Calculated properties

* unsupported 8-cation-layer (101) slab cleaved from ferroelectric o-Hf0.5Zr0.5O2 (Pca21), polar along c, Hf and Zr ordered in alternate layers, after adsorption of 1 NH3 on each face of the 37 Å² cell: LDA on r²SCAN+rVV10 geometries (remark: not checked against measurements) energy of the uncleaved crystal above the bulk monoclinic phase (space group P21/c) 43.3 meV per cation